DFT results

With hybrid DFT (HSE06), we obtain for intermetallic Rh4CoNi5(1 0 0) (space group C2/m) (12.8 Å film) (remark: doubtful: the run may have ended in a false, metastable or unconverged electronic or spin state) a work function φ of 4.31 eV.
With hybrid DFT (HSE06), we obtain for RhCo (space group P4mm) a magnetization M of 1.51 Bohr magnetons per atom.
With DFT (PBEsol), we obtain for a (001) film of MgYPd (about 13 Å thick (on the ordered crystal's own axes)) a near-Fermi-level density of states (DOS, window half-width ≈ 0.2 eV) of 0.803 states/eV per atom.
With DFT (r2SCAN), we obtain for Mn substituting for V in V2AlC MAX phase (space group P63/mmc) (1 in 16) an energy of substitution of 1.47 eV.
Calculations on O substituting for F (2-fold site) in YCoF5 (space group C2/c) (1 in 20) with DFT (r2SCAN) yield an energy of substitution of 2.40 eV.
With SevenNet-l3i5 (machine-learned potential), we obtain for a neutral Zr self-interstitial in Zr3GaC2 (zirconium gallium carbide) (space group P63/mmc) (36-atom cell, from the pure elements) a defect formation enthalpy ΔHf of 0.75 eV.
Calculations on Ti6Sn2Pt (space group P-62m) with DFT (r2SCAN) yield an atomic volume of 18.1 Å³/atom.
Calculations on MgZnGa4Se6Te2 (space group C2) with SCAN yield an electron effective mass of 0.17 m₀.
With r²SCAN+rVV10, we obtain for Ag substituting for Al in AlN (space group F-43m) (1 in 27) an energy of substitution of 8.05 eV.
Calculations on an Y-for-Sc substitution in intermetallic Sc2RhGa8 (space group Cmmm) (1 in 6) with hybrid DFT (HSE06) (remark: doubtful: it includes the strain energy of another functional's geometry) yield an energy of substitution of -0.14 eV.
Calculations on a neutral Te-on-Cu antisite (11-fold site) in Cu2Te (space group C2/m) (24-atom cell) with r²SCAN+D3(BJ)-ATM yield a near-Fermi-level density of states (DOS, window half-width ≈ 0.4 eV) of 0.267 states/eV per atom.
With TM, we obtain for the (001) surface of YWN3 (space group C2/c) (8.7 Å film) an electron affinity of 3.82 eV.
With DFT (r2SCAN), we obtain for a neutral Au-on-Zn antisite in intermetallic SrAuZn2Ga (space group I4mm) (25-atom cell) a near-Fermi-level density of states (DOS, window half-width ≈ 0.4 eV) of 0.429 states/eV per atom.
With r²SCAN+SOC, we obtain for a Sn-for-In substitution (site 1 of 4) in ordered MgIn4.5Ga0.5 (space group P4/mmm) (5.56% Sn) a near-Fermi-level density of states (DOS, window half-width ≈ 0.4 eV) of 0.405 states/eV per atom.
Calculations on the (10-10) surface plane of Zr3FeAl3Si2 (zirconium iron aluminum silicide) (space group P-62m) (22.8 Å film) with DFT (PBEsol) yield a computed bandgap energy of 0.00 eV.
With DFT (PBEsol), we obtain for intermetallic Pd6Au5Al(0 0 1) (space group Immm) (18.7 Å film) a near-Fermi-level density of states (DOS, window half-width ≈ 0.2 eV) of 0.422 states/eV per atom.
Calculations on the (001) surface of SrZnF4 (space group I41/a) (8.7 Å film) with DFT (LDA) yield an electron affinity of 3.56 eV.
With EAM (force field), we obtain for intermetallic Mg3Al (space group Fmmm) an atomic volume of 21.0 Å³/atom.
With MACE-MPA-0 (machine-learned potential), we obtain for the (11-20) surface of GaPbIO6 (space group P312) (5.2 Å film) a γ_surf of 0.64 J m⁻².
With hybrid DFT (HSE06), we obtain for intermetallic TaRh(0 0 1) (space group Pmma) (9.6 Å film) a computed bandgap energy of 0.00 eV. In experiments on bulk TaRh (phase not stated), the band gap is 0 eV (a metal, no gap).
Calculations on intermetallic Mn3Ga2Al(1 0 0) (space group Cmmm) (7.6 Å film) with DFT (r2SCAN) (remark: doubtful) yield a near-Fermi-level density of states (DOS, window half-width ≈ 0.2 eV) of 0.567 states/eV per atom and a spin polarization ratio near the Fermi energy of -26.29 %.
With DFT (PBEsol), we obtain for a neutral vacant Hf site (13-fold site) in Hf5Se4 (hafnium selenide) (space group I4/m) (27-atom cell, Hf-rich) a defect formation enthalpy ΔHf of 1.67 eV.
With HISS+SOC, we obtain for the (11-20) surface plane of CsZnAs (cesium zinc arsenide) (space group P-6m2) (6.3 Å film) an electron affinity of 2.09 eV.
Calculations on Ba6O5F(0 1 0) (space group C2/m) (17.4 Å film) with hybrid DFT (HSE06) yield a work function φ of 2.43 eV.